Computed values

vdW-DF-C09 predicts that substitutional In on the Ti site (InTi) (5-fold site) in Ti2HfGeO8 [Cm] (1 in 6) (remark: doubtful: it includes the strain energy of another functional's geometry) has a substitutional energy of 7.03 eV.
r2SCAN predicts that substitutional I on the Te site (ITe) in OsSc6Te2 [P-62m] (1 in 6) has a substitutional energy of 1.42 eV.
HSE06 gives substitutional Nb on the Si site (NbSi) in Heusler Co2MnSi (1 in 8) a substitutional energy of 1.07 eV.
LDA predicts that substitutional Sb on the Te site (SbTe) (4-fold site) in SnTl2Te5 [Fmmm] (1 in 20) (remark: doubtful: it includes the strain energy of another functional's geometry) has a substitutional energy of 0.20 eV.
HSE06+D3(BJ) gives N substituting for S (site 5 of 7) in W3Mo2S7Se3 [Cm] (1 in 14) (remark: doubtful: it includes the strain energy of another functional's geometry) a substitutional energy of 2.11 eV.
r2SCAN+SOC predicts that substitutional Pd on the Sn site (PdSn) in cubic niobium-tin (1 in 8) has a substitutional energy of 0.60 eV.
PBEsol gives substitutional Al on the Cu site (AlCu) in RhCuLi2O4 [P2/m] (1 in 4) (remark: doubtful) a substitutional energy of -5.98 eV.
BLYP predicts that Sb substituting for Ir in ZnIrF6 [R-3] (1 in 4) (remark: doubtful: it includes the strain energy of another functional's geometry) has a substitutional energy of -1.87 eV.